| formula | symmetry | system | theory | remark | result |
|---|---|---|---|---|---|
| monoclinic Ga3In3SeTe5 | Cm | sheet, 2 layers | r2SCAN+D4 | doubtful | E_vac − E_CBM 3.66 eV |
| KFeCl4 | P21/c | (001) surface, 9.7 Å film | r²SCAN | - | E_surf 0.07 J/m² |